DFT results

r2SCAN meta-GGA gives double perovskite Sr2LuRuO6 a density of 6.79 g/cm³, an energy relative to competing phases of -40 meV atom⁻¹ and an atomization energy per atom of 5.85 eV atom⁻¹.
diffusion Monte Carlo on cohesion (with LDA's fixed nodes) predicts that BaSe2S [P-42_1m, #113] has a DMC cohesive energy of 3.72 eV atom⁻¹.
r2SCAN meta-GGA predicts that the (01-11) face of ScAsO3 [R3m, #160] has a surface formation energy of 0.94 J/m^2.
r2SCAN meta-GGA predicts that LiCo4As12 [Im-3, #204] has an enthalpy of formation of -0.29 eV atom⁻¹.
PBEsol+DMFT at 600 K with a fixed double counting, paramagnetic gives Fe3Al3Si2 [P-1] a PM-state E_gap (DMFT) of 0.0 eV, an effective mass enhancement from dynamical mean-field theory of 1.83, a Sommerfeld coefficient γ per formula unit from DMFT of 29.7 mJ/(mol K²), a largest DMFT instantaneous local moment m_inst along the spin quantisation axis of 1.78 μ_B and a max. long-lived local moment m_z (DMFT, PM phase) of 0.72 μ_B.
r2SCAN meta-GGA predicts that MnNi6As [Fm-3m, #225] has a total magnetic moment per atom of 0.87 μB per atom.
revTPSS predicts that MnPd [P4/mmm, #123] has a total magnetic moment per atom of 0.00 μB per atom.
r2SCAN meta-GGA gives defect chalcopyrite manganese gallium sulfide an enthalpy of formation of -0.92 eV atom⁻¹.
r2SCAN meta-GGA gives TiNb5C4 [R-3m, #166] a shear modulus of elasticity of 139 GPa and an elastic modulus of 350 GPa.
r2SCAN meta-GGA gives delafossite YCuO2 [R-3m] a density of 5.00 g/cm³, an energy relative to competing phases of 21 meV atom⁻¹ and an atomization energy per atom of 6.02 eV atom⁻¹.
r2SCAN meta-GGA predicts that L12 TaRh3 has a B_0 of 287 GPa.
r2SCAN meta-GGA predicts that YRh3B2 [P6/mmm, #191] has a density of 8.87 g/cm³, an energy relative to competing phases of 2 meV atom⁻¹, an atomization energy per atom of 6.24 eV atom⁻¹ and a DOS at the Fermi level of 0.36 per eV per atom.
r2SCAN+U gives NaHf2VF11 [C2/m] a total magnetic moment per atom of 0.00 μB per atom.
r2SCAN+rVV10 predicts that the (10-12) surface of Rb2Te2 [P-62m] has a surface formation energy of 0.31 J/m^2.
the RPA on formation and cohesion (on r2SCAN's orbitals) predicts that MgBe2Se3 [Cc, #9] has a formation energy E_f at the RPA level of -1.14 eV atom⁻¹ and an E_coh (RPA) of 3.62 eV atom⁻¹.
HSE06 hybrid DFT gives thallium bismuth disulfide [R-3m, #166] a calculated smallest valence-to-conduction band separation at the same k-point of 0.93 eV and a calculated fundamental gap including spin–orbit effects of 0.37 eV. When it is measured, the band gap is 0.4 eV.
r2SCAN meta-GGA gives the (110) face of FeCuAl [P4/nmm, #129] a surface formation energy of 1.68 J/m^2.
r2SCAN+U predicts that KGe2V3O9 [P6_3/mmc, #194] has a B_0 of 105 GPa.
r2SCAN meta-GGA gives alpha-zinc(II) chloride an enthalpy of formation of -1.38 eV atom⁻¹. Experiment gives it a formation enthalpy of -415.3 kJ/mol (α, 298 K).
r2SCAN+U gives Li3Ni5O10 [P1] a shear modulus of elasticity of 62.4 GPa and an elastic modulus of 157 GPa.
r2SCAN+U gives nickel(III) oxyhydroxide [Cm, #8] an enthalpy of formation of -1.00 eV atom⁻¹. Experiment gives NiO(OH) (phase not stated) a formation enthalpy of -391.2 kJ/mol (298 K).
RPBE gives YHf2N3 [P-3m1, #164] (compare: mixture) a V_RPBE of 12.81 Å^3/atom and a ΔE_f (RPBE) of -1.523 eV atom⁻¹.
HSE06 hybrid DFT predicts that Tl2BaTe2 [P-3m1, #164] has a calculated smallest valence-to-conduction band separation at the same k-point of 2.08 eV and a calculated fundamental gap including spin–orbit effects of 1.69 eV.
HSE06 hybrid DFT predicts that Ti2Sn3O10 [Cmm2, #35] has an enthalpy of formation of -2.26 eV atom⁻¹.
r2SCAN meta-GGA predicts that the (101) face of Ti3Nb2Mo [P2_1/m, #11] has a work function of 3.43 eV.
G₀W₀@r2SCAN, before the exciton predicts that MgAl2Te4 [I-4, #82] has a calculated G0W0 band gap without excitonic effects of 3.60 eV.
r2SCAN meta-GGA gives the (100) face of CaNi4In6 [I-42m, #121] (no spin) a surface formation energy of 1.19 J/m^2.
r2SCAN meta-GGA gives Zr2CoP [P2_1/m, #11] a maximum atomic magnetic moment μ_max of 0.85 μ_B, a magnetic polarization J of 0.00 T, a magnitude of the spin polarization at the Fermi level of 0.00 % and an energy of the lowest non-ferromagnetic order relative to the ferromagnetic state of -13 meV per magnetic atom.
r2SCAN meta-GGA predicts that the (001) surface of Cs4Co3F10 [Cmce] has a surface formation energy of 0.33 J/m^2.
r2SCAN+rVV10 predicts that Tl3BS3 [P2_1/m, #11] has a total magnetic moment per atom of 0.00 μB per atom.
derived from the RPA on formation and cohesion (on r2SCAN's orbitals) gives beta-HfMo2O8 [C2/c] a formation energy per oxygen atom in the random phase approximation of -3.30 eV.
r2SCAN meta-GGA predicts that RuSn [P213] has a density of 10.65 g/cm³, an energy relative to competing phases of 89 meV atom⁻¹ and an atomization energy per atom of 4.81 eV atom⁻¹.